We ran GGA-PBEsol on HfTiO₂S₂ (Cmmm, #65) (at 16 GPa) and found that its volume per atom is 14 Å3/atom.

We ran MACE-MPA-0 (machine-learned potential) on CuIn₅O₈ (F4̄3m, #216) (+1.5% uniaxial strain along [001], other dimensions held) and found that its strain energy per atom is 1.492 meV atom⁻¹ and its applied uniaxial stress (σ > 0 for tension) is 2.256 GPa.